Task: estimate the HSE06 ΔSCF on r2SCAN+rVV10 geometries result for a surface N atom (bonded to 2 Si, and to Zr of the adsorbate; 0.2 Å below the adsorbate-free surface's top heavy atom; one of 3 alike) beside intact adsorbed Zr(NEtMe)4 on bare β-Si3N4(0001) (coverage 0.67 per nm²) (remark: its lab check passed, but had no case like this; the surface is metastable, as it has a lower form; partly dissociated, with a bond stretched by over 18%).
Answer: N 1s BE (vs. E_vac of the adsorbate-free surface, one-point calibration to experiment) 401.95 eV and ΔBE(N 1s) vs. the substrate peak -0.71 eV